Computed values

Ti$_{4}$Ni$_{3}$Pt$_{3}$ (#38), periodic 1/1 multilayer | r²SCAN | density of states within about 0.4 eV of the Fermi level 0.653 states/eV per atom
rock-salt ScN | vdW-DF-cx | density of states within about 0.4 eV of the Fermi level 0.039 states/eV per atom | shear modulus (Hill average) 166.7 GPa | Young's modulus (Hill average) 394.9 GPa | elastic constant C11 424.2 GPa | elastic constant C12 100.7 GPa | elastic constant C44 170.1 GPa
VNiSi (#194) | HSE | density of states within about 0.4 eV of the Fermi level 0.547 states/eV per atom
Nb2CrRh (P4/mmm) | BLYP | density of states within about 0.4 eV of the Fermi level 0.825 states/eV per atom